potassium interstitial in amorphous In2O3, defect charge +1, energetically preferred site of each cell, arithmetic mean over cells / r2SCAN meta-GGA (remark: this method missed its lab check; a learned potential made the glass) / distance from K to its nearest atom 2.45 Å
potassium interstitial in amorphous Si2N2O, defect charge +1, energetically preferred site of each cell, arithmetic mean over cells / r2SCAN meta-GGA (remark: this method missed its lab check; a learned potential made the glass; the guest binds to a flaw of the glass in some cells) / distance from K to its nearest atom 2.63 Å
potassium interstitial in amorphous LaAlO3, defect charge +1, energetically preferred site of each cell, arithmetic mean over cells / r2SCAN meta-GGA (remark: this method missed its lab check; a learned potential made the glass) / distance from K to its nearest atom 2.59 Å